crystal; space group; system; method; remark; result
amorphous In-Ga-O with In:Ga = 3:1; -; O atom (bonded to 2 In and 2 Ga at 1.89 to 2.35 Å), undefected host, quenched structure no. 2; r2SCAN meta-GGA; "such values missed their lab check; a learned potential made the glass"; "C_Q(¹⁷O) 3.86 MHz; electric field gradient asymmetry parameter 0.54"
rearranged form of bare C54-TiSi2(001), after adsorbing 15.3 Cl per nm²; -; reaction HCl(g) → Cl(surface) + 1/2 H2(g), 1.57 nm^2 surface supercell; rev-vdW-DF2//r²SCAN+rVV10; "not checked against measurements; a rebuilt layer, which a real surface needn't reach"; average reaction energy from zero to this coverage -1.08 eV
SiH2OC(CH3)(CHC(CH3)(O)) adsorbed on Rh(211); -; -; RPBE//rev-vdW-DF2; "the same calculation in rev-vdW-DF2 missed its lab check; some starts fell apart, so it may be short-lived"; formation energy with CH4(g), H2O(g), SiH4(g) and H2(g) as reference species 4.47 eV
methylated amorphous SiO2 (a model of SiOCH), with 2.8 Si-CH3 and 1.4 OH per nm²; -; tris(dimethylamino)(methyl)silane adsorbed, 1.45 nm² cell; r²SCAN+rVV10; "one patch of a glass that a learned potential made; the slab may have a lower form"; "shortest nitrogen–hydrogen distance, from the molecule to the surface 1.67 Å; net charge of the adsorbed molecule by Bader charge analysis 0.08 e"
gaseous GeMe3Cl; -; name: chlorotrimethylgermane; ωB97M-V//ωB97X-D3(BJ); "not checked against measurements; the ion is at best metastable"; E(neutral) − E(anion) at the optimised anion geometry (weakly bound fragments) 3.32 eV
alpha-phase Al2O3 with a clean exposed (0001) plane; -; ordered monolayer of the amine C10H6F17N (R-NH2 → RNH2*, R = 1H,1H,2H,2H-perfluorodecyl), coverage 2.04 molecules nm⁻², 2 per surface cell; BEEF-vdW on rev-vdW-DF2 geometries; not checked against measurements; grafting energy per molecule from the vapour onto the ungrafted surface (favourable when negative) -2.47 eV
Co; No. 194; decohesion at a (0001) layer of interstitial hydrogen atoms, H areal density 9.56 nm⁻², i.e. 1 per 2 in-plane primitive cells, uncharged cell, interlayer spacing 1.98 Å at the cut; r²SCAN on rescaled PBEsol geometries; not checked against measurements; "change in unrelaxed cleavage energy per H atom with respect to the pristine crystal -0.63 eV; critical cleavage stress σc for rigid separation, estimated at the PBEsol peak-stress opening 29.7 GPa; estimated change in peak cohesive stress (σ_max − σ_max,pure)/σ_max,pure at the PBEsol peak-traction opening -14.5 %"
hydroxylated wurtzite ZnO(0001), with 5.6 bridging OH per nm²; -; "reaction O-H* + O-GaMe2* → (O)2GaMe* + CH4 (later ligand exchange; following O-H* + GaMe3 → O-GaMe2* + CH4; the grafted Ga is bonded to one O and one OH of the surface), 1.08 nm² cell"; transition-state theory on rev-vdW-DF2//r²SCAN+rVV10; "r2SCAN+rVV10 missed its lab check on barriers; may be largely strain; the polar slab has an unscreened field"; "common logarithm of the rate constant in s⁻¹ for going from an intermediate over the barrier at 100 °C -1.2; common logarithm of the rate constant in s⁻¹ for going from an intermediate over the barrier at 200 °C 1.6; common logarithm of the rate constant in s⁻¹ for going from an intermediate over the barrier at 300 °C 3.5; common logarithm of the rate constant in s⁻¹ for going from an intermediate over the barrier at 400 °C 4.7"
Ru (0001), bare; -; bis(ethylbenzene)molybdenum adsorbed, simulation cell cross-section 1.01 nm²; r²SCAN+rVV10; "crowded by its periodic images; the adsorbed molecule has a nearly broken bond"; "shortest molybdenum–ruthenium distance, from the molecule to the surface 2.37 Å; shortest carbon–ruthenium distance, from the molecule to the surface 2.17 Å; shortest hydrogen–ruthenium distance, from the molecule to the surface 1.84 Å; maximum fractional increase in the molecule's Mo-C bond length upon adsorption 79 %; net charge of the adsorbed molecule by Bader charge analysis -0.31 e"
ScAl; No. 221; oxygen trapped by the aluminum vacancy, O coordinated by 1 Al and 4 Sc; r2SCAN meta-GGA; -; "closest O-Al contact 1.84 Å; closest O-Sc contact 2.20 Å; d(O–nearest occupied ideal Al site) 1.62 Å; O displacement from the center of the nearest Al vacancy 1.8 Å"
a-Si3N4 with 4.3 NH2/nm² and 4.3 NH/nm²; -; "(cyclopentadienyl)tris(dimethylamido)hafnium adsorbed on a full inhibitor layer of 1,2,4-triazole (bound by triazole + NH2* → C2H2N3* + NH3; 3.4 per nm²), less one molecule per cell,, simulation cell cross-section 1.16 nm²"; rev-vdW-DF2//r²SCAN+rVV10; "not checked against measurements; one patch of a glass that a learned potential made; the slab has a lower form"; E_ads of the molecule (negative = bound) -1.07 eV
sinoite (Si2ON2); -; cobalt in an interstitial position, chemical potentials referenced to the elemental phases; rev-vdW-DF2 with HSE06 band edges; "a lower state may be missing; not checked against measurements"; "formation energy (EF = Eg/2) 3.58 eV; thermodynamically stable charge state at EF = E_VBM + Eg/2 1 e"
gaseous CCl; -; name: chloromethylidyne radical; PBE0-D3(BJ)//ωB97X-D3(BJ); this method's mean absolute error is over its lab check's limit; EA (adiabatic) 1.27 eV
van der Waals stack of 4 MoS2 monolayers in the order AbA, BcB, CaC, BcB; -; stacking order: bottom → top, anions: uppercase; r²SCAN+rVV10; -; "van der Waals gap between the facing atomic planes of layers 1 and 2 from the bottom 3.102 Å; van der Waals gap between the facing atomic planes of layers 2 and 3 from the bottom 3.094 Å; van der Waals gap between the facing atomic planes of layers 3 and 4 from the bottom 3.102 Å"
polar orthorhombic (Pca21) Hf0.5Zr0.5O2 with Sr on 3.12% of the cation sites and compensating vacancies on 1.56% of the O sites; -; (001) film at -3% biaxial strain, one quasi-random Zr16Hf15SrO63 cell, single domain, axis 1 the long one and 3 along the polarization as counted from fluorite; r²SCAN+rVV10; not checked against measurements; "piezoelectric tensor element e31 -0.53 C m⁻²; piezoelectric tensor element e32 -2.01 C m⁻²; piezoelectric tensor element e15 0.02 C m⁻²; piezoelectric tensor element e24 0.78 C m⁻²"
bare rutile SnO2(110); -; reaction MoO2Cl2 → MoO2Cl* + Cl* (dissociative adsorption), 1.29 nm² cell; r²SCAN+rVV10; sensitive to the slab's thickness; "Mo-O internuclear distance across the new bond in the optimized product structure 1.88 Å; Cl-Sn internuclear distance across the new bond in the optimized product structure 2.36 Å"
SiH4 on hydroxylated β-Ga2O3(010) with 5.8 nm⁻² terminal and 5.8 nm⁻² bridging OH; -; molecular adsorption, coverage 0.73 nm⁻²; r²SCAN+rVV10; -; "surface preparation energy (distortion to the adsorption geometry) 0.02 eV; distortion energy of the adsorbate, E_dist,ads 0.00 eV; adsorbate-surface interaction energy E_int at the adsorbed geometry -0.37 eV; E_ads,nl (nonlocal dispersion part of the adsorption energy) -0.19 eV; change in vibrational zero-point energy (ZPE) due to adsorption 0.05 eV; top harmonic vibrational wavenumber of the adsorbate 2268 1/cm"
zinc-blende BP; No. 216; phosphorus-site carbon, net charge -1 e; r2SCAN meta-GGA; -; isotropic on-site force constant of C 20.7 eV/Å²
amorphous In-Ga-O with In:Ga = 1:5; -; "Ga atom (bonded to 5 O; 3.08 Å from the defect) at interstitial H (charge -1; as a hydroxyl; nearest metals Ga at 2.6 Å, Ga at 2.6 Å, In at 2.8 Å, Ga at 3.1 Å and Ga at 3.1 Å)"; r2SCAN meta-GGA; "not checked against measurements; a learned potential made the glass; metals trap two of the electrons, and in HSE06 such forms are almost never as stable as charge +1; without the cell's charged background, about 0.2 eV higher per unit of positive charge; with the core hole its sign may differ"; "initial-state contribution to the Ga 1s binding energy shift from the average over Ga atoms in the defect-free film -0.20 eV; defect-induced initial-state shift in the Ga 1s binding energy of the same atom 0.16 eV"
bulk NiO; Fm-3m; etch reaction NiO(s) + 2 Hhfac(g) → Ni(hfac)2(g) + H2O(g); ωB97M-V//r²SCAN+rVV10; "only r2SCAN+rVV10 has a lab check's verdict; a structure isn't fully relaxed; another spin state is close in energy"; net reaction energy per atom removed 0.45 eV
Si(111) covered by 1 ML H (one per top Si atom); -; "etch step (*Si)SiCl3 + HCl(g) → *SiH + SiCl4(g) (HCl breaking the last Si-Si back bond; once the site has reacted with 2 HCl), 1.15 nm^2 surface supercell"; HSE06-D3(BJ)//r²SCAN+rVV10; "not checked against measurements; other bonds change too"; energy of the adsorbed product state with respect to the separated reactants -0.72 eV
Ir(111) with a quarter monolayer of O adsorbed at fcc hollows in a (2×2) pattern; -; "Si atom (in Cl2Si; bonded to 2 Cl, and to O and Ir of the surface) of reacted SiHCl3 (split into Cl2Si (on Ir and O), H (on O) and Cl (on Ir)), adsorbate coverage of 0.98 per nm²"; r²SCAN ΔSCF on r²SCAN+rVV10 geometries; "its lab check passed, but had no case like this; other products may be lower"; EB(Si 2p3/2) (EF = 0, calibrated to one experimental line) 101.38 eV
zinc-blende SiGe; F-43m; interstitial F next to interstitial O, an ordered alloy, charge -1, Cs symmetry, local vibrational mode: the highest of 7 found about its light atoms, mainly a stretch of Si-O; r2SCAN meta-GGA; the defect has a further local mode, which wasn't calculated; "Δω_harm (¹⁶O → ¹⁸O at the defect O) -38.8 1/cm; ²⁸Si→³⁰Si isotope shift of the harmonic frequency for one Si atom 1.63 Å from the defect's O -8.0 1/cm"
a Si dangling bond (backed by two Ge and one Si) with Sb in place of the Si near the interface of HfO2/SiO2 on Si0.75Ge0.25(001) strained to Si; -; 0.6 Å into the Si0.75Ge0.25 from interface 4, the lower (001) face of Si0.75Ge0.25 against SiO2; r2SCAN meta-GGA; "one site in one model; shallow levels aren't counted"; thermodynamically stable charge state for all Fermi levels in the Si0.75Ge0.25 gap 0.00 e